Calculated properties

AM05 gives zinc-blende AlN (sheared by +1.12% between the [110] and [001] axes) an E_strained − E_unstrained of 0.750 meV per atom and a shear stress of 2.019 GPa. MACE-MPA-0 (machine-learned potential) predicts that Ba2LaTaO6 (space group R-3) (-2.4% biaxial strain in the (10-10) plane) has an E_strained − E_unstrained of 9.889 meV per atom and a mean biaxial stress (tension positive) of -4.424 GPa. GAM gives Mg3V2O8 (space group Cmce, No. 64) ((001)-plane biaxial strain: +0.5%) an E_strained − E_unstrained of 0.179 meV per atom and a mean biaxial stress (tension positive) of 0.903 GPa. PET-OMat-S (machine-learned potential) gives ordered Ga0.5Al0.5N (space group R-3m, No. 166) (under uniaxial strain of +1.6% in the [11-20] direction) an E_strained − E_unstrained of 2.777 meV per atom and an applied uniaxial stress (σ > 0 for tension) of 5.986 GPa.